| Formula | Case | Functional | Remark | Result |
|---|---|---|---|---|
| gaseous Sn(CH2tBu)Cl3 | name: trichloro(neopentyl)tin | ωB97M-V//ωB97X-D3(BJ) | the ion is at best metastable | change in the cation's energy on relaxing from the neutral's geometry -0.75 eV |
| BMe3 adsorbed on Ru(0001), with a full layer of H in fcc hollows | coverage 0.99 per nm², intact | r²SCAN+rVV10 | - | deformation energy of the surface 0.00 eV; deformation energy of the adsorbate 0.03 eV; interaction energy of the deformed adsorbate and surface -0.46 eV; nonlocal dispersion term of the adsorption energy -0.35 eV |